rhombohedral Al₆O (#166) was studied in r²SCAN+SOC, where its computed VBM–CBM gap equals 0.00 eV. Within HISS, rhombohedral ScAuTe₂ (#166) (remark: doubtful) is found to have a computed VBM–CBM gap of 0.47 eV. Within optB88-vdW, triclinic Mg₂Ge₂SbPAs₂ (#1) is found to have a computed VBM–CBM gap of 0.62 eV. Within DFT (PBEsol), orthorhombic Co₂Au₂In₃Sn (#25) is found to have a computed VBM–CBM gap of 0.00 eV. tetragonal Rb₂CoF₄ (#139) (uniaxial strain ∥ [110]: -1%) was studied in DFT (PBEsol), where its computed VBM–CBM gap equals 0.00 eV. Within HSE06 hybrid DFT, Pt3PbSb2 (Cmcm) is found to have a computed VBM–CBM gap of 0.00 eV. Within HSE06 hybrid DFT, monoclinic Ni₂AgCu₅ (#12) (uniaxial strain ∥ [001]: +3%) is found to have a computed VBM–CBM gap of 0.00 eV. Within DFT-LDA, orthorhombic FePtB₂ (#38) (in the FeCoB₂ lattice) is found to have a computed VBM–CBM gap of 0.00 eV. Within r2SCAN meta-GGA, Zr4Ag (C2/m) is found to have a computed VBM–CBM gap of 0.00 eV. Within AM05, RbBr3 (R-3m) (on the lattice of KBr3) is found to have a computed VBM–CBM gap of 2.09 eV. Within DFT (PBEsol), InGa4AsPSb3 (P1) (remark: doubtful: it relaxed to a cell whose proportions differ from the given one's by over 8%) is found to have a computed VBM–CBM gap of 0.00 eV. SrGeF6 (Fm-3m) was studied in HSE06 hybrid DFT, where its computed VBM–CBM gap equals 8.68 eV.